HSE run on C [Fd-3m], substitutional Ti impurity (TiC), charge +1, spin 1/2, about C1 symmetry, nucleus: C with 3 C at 1.46 to 1.53 Å and 1 Ti at 1.81 Å, 1.81 Å from the atom with the most spin, the higher in isotropic coupling's size of 2 such finished: smallest-magnitude principal value of the ¹³C hyperfine tensor = -1.56 MHz, principal ¹³C hyperfine coupling constant of intermediate magnitude = -2.02 MHz, largest-magnitude principal value of the ¹³C hyperfine tensor = 75.4 MHz, core-polarization contribution to the ¹³C isotropic hyperfine coupling constant = -29.5 MHz
HSE run on amorphous InGaZn4O7 with an amorphous Al2O3 overlayer, Al atom (bonded to 5 O at 1.82 to 1.92 Å; 4.6 Å from the defect's centre; 2.2 Å into the amorphous Al2O3 from the interface) at an O vacancy with added H (charge +3; 2.6 Å into the amorphous Al2O3 from the interface) in a stack (remark: one small model of the interface; includes a wider rearrangement of the stack; atoms move off their sites; the passivant doesn't stay bonded at the defect) finished: Al IAO charge (ground state) = 1.25 e
rev-vdW-DF2 run on bare Ag(111), ordered monolayer of the sulfonic acid C8H18O3S (R-SO3H → RSO3* + ½ H2, R = octyl), 4.63 molecules per nm², 1 per cell (remark: this kind of calculation missed its lab check; such tilts were far too large) finished: tilt angle of the tails relative to the surface normal = 38 degrees
LC-ωPBE-D3(BJ)/SMD//B3LYP-D4 with no outer waters run on aqueous conversion of [Pb(CH2N5)2(H2O)3] (roughly square pyramidal, singlet, ligand bound by 2 ring N) to [Pb(CH2N5)2(H2O)2] (seesaw, singlet, ligand bound by 2 ring N), balanced by liquid water; ligand, in any protonation state: 5-aminotetrazolate (remark: not checked against measurements) finished: standard Gibbs energy change at 25 °C = -13.0 kJ/mol
r²SCAN+rVV10//rev-vdW-DF2 run on CH2CHCHC(a) → CHCHCHC(a) + H(a) on the Co(0001) facet (remark: the same calculation in rev-vdW-DF2 missed its lab check) finished: intrinsic activation energy of the surface step, from the adsorbed reactant = 0.44 eV
transition-state theory on r²SCAN+rVV10 run on β-phase Si3N4(0001) at coverages of 6.0 NH2 nm⁻² and 6.0 NH nm⁻², reaction Ga-N-H* + Ti(NMe2)4 → Ga-N-Ti(NMe2)3* + HNMe2 (next cycle's ligand exchange; following N-H* + GaMe3 → N-GaMe2* + CH4 and then N-GaMe2* + NH3 → N-GaMe(NH2)* + CH4 and then N-GaMe(NH2)* + NH3 → N-Ga(NH2)2* + CH4; the grafted Ga is bonded to one N and one NH2 of the surface), 1.50 nm² surface cell (remark: this method missed its lab check on barriers) finished: log10 k for the surface reaction of the adsorbed reactant (k in s⁻¹, 100 °C) = 4.0, log10 k for the surface reaction of the adsorbed reactant (k in s⁻¹, 200 °C) = 5.9, log10 k for the surface reaction of the adsorbed reactant (k in s⁻¹, 300 °C) = 7.1, log10 k for the surface reaction of the adsorbed reactant (k in s⁻¹, 400 °C) = 8.0
r²SCAN run on sigma-5 (310)[001] symmetric tilt grain boundary in fcc Rh with Nb impurity, substituted for the most compressed Rh atom, one solute atom per 0.91 nm² of grain boundary (remark: this method missed its lab check) finished: E_seg vs. substitutional solute in bulk Rh (E_seg < 0: segregation favored) = -0.23 eV
r²SCAN run on P on Si's site near the interface of SiO2 on Si(001) (model 3), 1.5 Å into the amorphous SiO2 from interface 2, at a site bonded to 4 O, Fermi level at the VBM of Si, against black P and Si (remark: one site in one model; includes a wider rearrangement of the stack; not checked against measurements) finished: ΔH_f (q = 0) = 4.38 eV
PBEsol ΔSCF on r²SCAN+rVV10 geometries run on hydroxylated monoclinic HfO2(001), with 7.6 bridging OH per nm², C atom (bonded to 3 H and N; one of 6 alike) of intact adsorbed HfCp(NMe2)3, coverage 0.95 per nm² (remark: not checked against measurements; partly dissociated, with a bond stretched by over 18%; at best metastable, as a reacted form is lower) finished: C 1s CLS (reference: C bonded to 3 H and 1 N in CpHf(NMe2)3 gas) = -0.53 eV
GGA-PBEsol run on beta-Ga2O3, interstitial Zn atom (Zn_i), in the q = +2 charge state finished: distance between Zn and its nearest O neighbour = 1.84 Å, bond-stretching force constant k between Zn and its nearest O neighbor = 14.0 eV/Å², 2nd to 3rd shortest Zn–O interatomic distance = 1.92 Å, radial force constant k_r between Zn and each of the 2nd to 3rd closest neighbouring O atoms = 8.4 eV/Å², Zn–O distance (4th nearest O atom) = 2.21 Å, spring constant along the line from zinc to the 4th closest oxygen atom = 1.1 eV/Å²
LAK ΔSCF on r²SCAN geometries run on gallium zinc oxide (amorphous, 5 Ga per 1 Zn), Ga atom (with a share of the trapped electrons; neighbours O at 1.85, 1.86 and 1.90 Å; nearest metal Ga at 2.39 Å; 3.2 Å from the defect) at interstitial H (charge -1; as a hydroxyl; nearest metals Ga at 2.5 Å, Ga at 2.5 Å, Ga at 2.5 Å, Zn at 2.6 Å and Ga at 3.2 Å) (remark: not checked against measurements; a learned potential made the glass; metals trap two of the electrons; without the cell's charged background, about 0.2 eV higher per unit of positive charge) finished: E_B(Ga 2p) − ⟨E_B(Ga 2p, defect-free film)⟩ = -0.85 eV
r²SCAN run on non-crystalline In–Ga–Zn oxide with [In]:[Ga]:[Zn] = 1:3:2, O atom (bonded to 2 Ga and 1 Zn; 3.83 Å from the defect) at an O vacancy with one H 3.6 Å away (charge -1; as H on metal; the missing O was bonded to 1 Ga and 3 Zn; the metals nearest to the vacant site are Zn at 1.2 Å, Ga at 1.6 Å, Zn at 2.4 Å, Ga at 3.0 Å and Ga at 3.5 Å) (remark: not checked against measurements; a learned potential made the glass; metals trap two of the electrons, and in HSE06 such forms are almost never as stable as charge +1; without the cell's charged background, about 0.2 eV higher per unit of positive charge; with the core hole its sign may differ) finished: initial-state O 1s core-level binding energy shift relative to the O average in the defect-free film = -0.14 eV, O 1s binding energy shift in the initial-state approximation, relative to the same atom without the defect = 0.02 eV
rev-vdW-DF2//r²SCAN+rVV10 run on Ru(10-10) with 1.1 F per nm² on its terrace, etch step *RuO3 + *F → RuO3F(g) (the Ru is an adatom, and takes F from the terrace), 0.92 nm² cell (remark: not checked against measurements; its electronic state is in doubt; r2SCAN+rVV10's magnetism here may be an artefact; the initial surface has a lower form) finished: surface reaction energy before product desorption = 0.00 eV
PW6B95-D3(BJ)//ωB97X-D3(BJ) run on product-side complex on the gas-phase ligand-exchange pathway from W(CH3)2F4 + Al(CH3)3 to W(CH3)3F3 + Al(CH3)2F, spin multiplicity 1 (remark: not checked against measurements) finished: H − H(separated reactants) at 298 K = -173.6 kJ/mol
rev-vdW-DF2//r²SCAN+rVV10 run on initially bare rutile GeO2(110), after replacing 3.7 O per nm² by S, reaction O(surface) + H2S(g) → S(surface) + H2O(g), surface unit cell of 1.07 nm² (remark: not checked against measurements; a rebuilt layer, which a real surface needn't reach; sensitive to the slab's thickness) finished: average reaction energy from zero to this coverage = 0.08 eV, average ΔE of reaction over the coverage range from 2.8 per nm² to the present coverage = 0.06 eV
optB88-vdW//rev-vdW-DF2 run on SiH2I on Ni/Si-terminated NiSi(111) with preadsorbed acac (1.9 nm⁻²), 1.54 nm² cell, acac: acetylacetonate (remark: the same calculation in rev-vdW-DF2 missed its lab check on clean surfaces) finished: E_form (ref. SiH4(g), HI(g), H2(g)) = -1.63 eV
r²SCAN+rVV10 run on hydroxylated bixbyite In2O3(111) surface with 3.4 bridging OH groups per nm², C atom (in C2H6InO3; bonded to 3 H and In) of the adsorbed product of the step O-InMe2* + O3 → O-InMe(CH2-OOOH)* (earlier: InMe3 binds at O-H and loses Me as CH4), adsorbed at an areal density of 0.56/nm² (remark: the product may have lower forms) finished: length of the C–H bond = 1.09 Å, length of the C–In bond = 2.16 Å, perpendicular height above the outermost heavy atom of the adsorbate-free substrate = 2.7 Å
r²SCAN run on cubic Y2O3 [Ia-3], Y-site Fe (FeY), Y sublattice position coordinated by 6 O atoms, mean separation 2.28 Å, total spin magnetization 5 μB (charge state 0), 4 μB (charge state -1) finished: mass-weighted atomic displacement between the relaxed 0 and -1 charge states = 1.78 amu^½ Å, maximum atomic displacement between charge states 0 and -1 = 0.18 Å
r²SCAN+rVV10 run on single In adatom at a square-microfacet (A-type) step on the Ir(111) surface finished: closest Ir contact distance at the base of the step = 2.79 Å, net Bader charge at the bottom of the step = 0.66 e, magnitude of the Hirshfeld spin moment at the step's foot = 0.00 μB
r²SCAN run on GeTe [R3m], polar rhombohedral structure, in compression along [10-10], other stresses relaxed (remark: past the first instability in r2SCAN) finished: ε_trans (⊥ load, ⊥ [-12-10]) at ε_axial = −10% = 10.1 %, ε_trans (⊥ load, ⊥ [-12-10]) at ε_axial = −12% = 15.5 %, ε_trans (⊥ load, ⊥ [-12-10]) at ε_axial = −14% = 18.6 %, ε_trans (⊥ load, ⊥ [-12-10]) at ε_axial = −16% = 20.6 %, ε_trans (⊥ load, ⊥ [-12-10]) at ε_axial = −18% = 21.3 %, ε_trans (⊥ load, ⊥ [-12-10]) at ε_axial = −19% = 20.2 %
DD-r²SCAN run on HfZrO4 [Pc], Sc on Hf's site next to a vacancy of O, an ordered alloy, in its lowest form at each charge (remark: the supercell may bias an open shell's anisotropy; not checked against measurements) finished: formation energy sensitivity to equibiaxial tensile strain in the (001) plane for the defect with charge 0, ∂E_form/∂ε = 38 meV/%, ∂E_form/∂ε for [100] uniaxial loading with free lateral relaxation, tensile strain positive, charge 0 = 23 meV/%
r²SCAN+rVV10 on rescaled r²SCAN geometries run on Nb4N3 [I4/mmm], B bound to the Nb vacancy, B at V_Nb, lowest-energy of the inequivalent Nb sites, CN = 5 Nb, E_f of V_Nb included, μ_B from B2H6 releasing H2, μ_Nb from pure Nb (remark: not checked against measurements; a site further from the vacancy may bind it more) finished: E_sol (no ZPE) = 1.03 eV, solution energy including r2SCAN zero-point energy = 0.70 eV
rev-vdW-DF2//r²SCAN+rVV10 run on initially bare ZrN(100) after replacing 7.2 N per nm² with O, removal of one surface atom as NO(g), surface unit cell of 0.84 nm² (remark: not checked against measurements; an upper bound) finished: E_rem, lowest value among the sites found, any ligands sourced from the surface = 9.26 eV
r²SCAN molecular dynamics run on aluminum (110) (clean starting surface, added bromine coverage 6.7 nm⁻²), recoil ejection of Al from the surface, kick along the outward normal to the Al atom, which has 7 Al-Al and 2 Al-Br bonds to the surface and lies 2.24 Å below the highest atom, 0.90 nm² cell at 0 K, one trajectory after a recoil of 9.541 eV, the departing fragment being the kicked atoms with any ligands that hung on them, less any that have broken away finished: force opposing the fragment's departure at 6.6 fs = 3.08 eV/Å, force opposing the fragment's departure at 13.85 fs = 7.80 eV/Å, force opposing the fragment's departure at 21.97 fs = 7.34 eV/Å, force opposing the fragment's departure at 44 fs = 1.67 eV/Å, force opposing the fragment's departure at 149.56 fs = -0.21 eV/Å, force opposing the fragment's departure at 211.89 fs = -0.73 eV/Å